DFT results

formula & symmetry & method & remark & energy relative to the composition-weighted average of Zr$_{6}$MnTe$_{2}$ and Zr$_{6}$NiTe$_{2}$ in their P$\bar{6}$2m forms [meV/atom] \\
\hline
Zr$_{12}$MnNiTe$_{4}$ & P$\bar{6}$2m & PBEsol & doubtful: it includes the strain energy of another functional's geometry & -8.290 \\